Computed values

| Compound | Space group | Method | Interband contribution to ε2 at 3 eV | Interband contribution to ε2 at 5 eV |
|---|---|---|---|---|
| Ta3Nb4Ni6 | R-3m | DFT (r2SCAN) | 19 | 12 |